DFT results

crystal; system; theory; remark; result
coherently strained Si0.5Ge0.5 on (001) silicon; "Si vacancy (charge -2; 3.5 Å into the Si0.5Ge0.5 from the interface; nearest its centre are Si at 1.3 Å, Si at 2.1 Å and Ge at 2.1 Å) in a stack"; PBEsol on HSE06 geometries; "atoms' shifts narrowly missed their lab check; one small model of the interface"; "defect-induced initial-state Ge 2p binding-energy shift for one atom 3.6 Å from the defect center (lower-valued of 2 site types at that distance) -0.63 eV; defect-induced ΔE_B(Ge 2p) (initial state, one atom 3.6 Å from the defect center, higher of 2 distinct values there) -0.31 eV; initial-state Si 2p XPS shift produced by the defect at a single atomic site 3.7 Å from its center -0.26 eV; defect-induced initial-state Si 2p binding-energy shift for one atom 3.8 Å from the defect center (lower-valued of 2 site types at that distance) -0.46 eV; defect-induced ΔE_B(Si 2p) (initial state, one atom 3.8 Å from the defect center, higher of 2 distinct values there) -0.36 eV; initial-state Ge 2p XPS shift produced by the defect at a single atomic site 3.8 Å from its center -0.52 eV"
GeO2 on Ge(001); "O vacancy (charge 0; 2.6 Å into the amorphous GeO2 from the interface; nearest its centre are Ge at 1.5 Å, Ge at 1.6 Å and O at 2.5 Å) in a stack"; PBEsol on HSE06 geometries; "atoms' shifts narrowly missed their lab check; one small model of the interface"; "initial-state Ge 2p XPS shift produced by the defect at a single atomic site 1.5 Å from its center 0.08 eV; initial-state Ge 2p XPS shift produced by the defect at a single atomic site 1.6 Å from its center 0.03 eV; initial-state O 1s XPS shift produced by the defect at a single atomic site 2.5 Å from its center -0.06 eV; defect-induced initial-state O 1s binding-energy shift for one atom 2.6 Å from the defect center (lower-valued of 2 site types at that distance) 0.03 eV; defect-induced ΔE_B(O 1s) (initial state, one atom 2.6 Å from the defect center, higher of 2 distinct values there) 0.28 eV; initial-state O 1s XPS shift produced by the defect at a single atomic site 2.8 Å from its center -0.07 eV"